DFT results

Formula & Symmetry & Case & Theory & Isotropic ⁹Be hyperfine coupling a [MHz] & Axial ⁹Be hyperfine coupling b (A∥ = a + 2b) [MHz] & Quadrupole coupling eQVzz/h of ⁹Be [MHz] & Field-gradient asymmetry η & Net spin on the atom (in its Voronoi cell) [electrons] & Net p spin on the atom (in its PAW sphere) [electrons] \\
\hline
4H-SiC & P63mc & Be on Si's site next to vanadium (V, which isn't a vacancy) on Si's site, 4H polytype, charge -2, spin 1/2, on the hexagonal site of Si and the quasi-cubic site of Si, about Cs symmetry, nucleus: Be with 4 C at 1.88 to 1.96 Å, part of the defect, 2.9 Å from the atom with the most spin & HSE & 0.67 & -0.43 & 0.47 & 0.04 & -0.006 & -0.003 \\